Simulation summary

B2 CuZr, +1.5% uniaxial strain along [111] by WC => mean atomic volume 16.9 Å3/atom